First-principles data

With r²SCAN, we obtain for K2O (space group Pnma) a theoretical VBM–CBM gap of 2.89 eV.
With rev-vdW-DF2, we obtain for V2ZrSnSe8 (space group P2/m) (pressurized to 1 GPa) an electronic density of states near the Fermi level (within about 0.4 eV) of 0.551 states/eV per atom, a near-EF spin polarization of 56.32 % and a largest local magnetic moment (spin contribution) of 1.232 μB.
With LDA, we obtain for Zr2WGe6 (space group C222) a heat of formation of -0.43 eV atom⁻¹.
Calculations on Ge (space group P43212) (+1.5% biaxial strain in the (100) plane) with LDA yield a strong-absorption onset (α = 10 μm⁻¹) of 0.993 eV, an optical reflectance for 589 nm light of 65.09 %, an index of refraction at 589 nm of 5.739, an extinction coefficient κ (λ = 589 nm) of 4.510, an index of refraction at 193 nm of 0.764 and an extinction coefficient κ (λ = 193 nm) of 2.495. In the lab, unstrained Ge (diamond, Fd-3m) shows a refractive index of 4 (300 K).
Calculations on Cd3MgSe2Te2 (space group P3m1) with r²SCAN yield a heat of formation of -0.77 eV atom⁻¹.
Calculations on In2Pd6B (space group Fm-3m) with PBEsol yield a bulk modulus K of 175 GPa.
With LDA, we obtain for ZnNi2Sc (space group P4/mmm) an elastic tensor component C13 of 132.9 GPa, an elastic tensor component C33 of 235.3 GPa, an elastic tensor component C44 of 72.04 GPa and a Poisson's ratio from the Hill-averaged bulk and shear moduli of 0.360.
Calculations on Zn5Sn2Se2Te5 (space group R3m) with r²SCAN yield a density of 5.235 g cm⁻³, a mean nearest-neighbor separation of 2.645 Å, a unit-cell parameter a of 4.254 Å, a unit cell dimension c of 82.58 Å and a ⟨d⟩ from the Sn site to its 4 NNs of 3.048 Å.
Calculations on Ga6Sr4O12S (space group I-43m) (at the lattice parameters of Sr4Al6O12S) with DD-RSH-CAM yield a theoretical lowest direct bandgap of 5.718 eV.
Calculations on PbCs2Te2 (space group Ibam) ((001) in-plane biaxial strain of +1.2%) with PET-MAD-S 1.6 (machine-learned potential) yield an E_strained − E_unstrained of 1.315 meV per atom and a mean in-plane stress (negative in compression) of 0.327 GPa.
With rev-vdW-DF2, we obtain for Ga2TeS (space group R3m) (-2% uniaxial strain along [1-100]) (remark: doubtful) a directional harmonic mean hole mass ⟨1/mh*⟩⁻¹ of 0.331 mₑ.
Calculations on C16H4Cl4N4 (space group P-1) (pressurized to 6 GPa) with DSH yield a theoretical lowest direct bandgap of 2.676 eV.
With PBEsol, we obtain for Mn2Np (space group Fd-3m) (remark: doubtful: the run may have ended in a false, metastable or unconverged electronic or spin state) a heat of formation of 0.19 eV atom⁻¹.
Calculations on ordered ZnS0.6Se0.4 (space group R3m) (-2.25% [0001] uniaxial strain, lateral dimensions fixed) with Stillinger-Weber (force field) yield an E_strained − E_unstrained of 4.717 meV per atom and an applied uniaxial stress (σ > 0 for tension) of -3.338 GPa.
With r2SCAN+SOC, we obtain for BaSrIn2 (space group R3m) a mean atomic volume of 39.2 Å³/atom.
With HSE06, we obtain for Ni2MgSrSi2 (space group P-3m1) (at the lattice parameters of SrMgPt2Si2) a theoretical VBM–CBM gap of 0.00 eV.